Computed values

With r²SCAN+rVV10, we obtain for Mg,Nb-codoped polar orthorhombic ZrO2 (Pca2₁) with 6.25% Mg and 12.5% Nb on the cation sites (stress-free, one quasi-random Zr26Nb4Mg2O64 cell) a mean Z* of Nb of 6.21 e, a mean Z* of Zr of 5.40 e, a mean Z* of Mg of 2.42 e and a mean Z* of O of -2.66 e.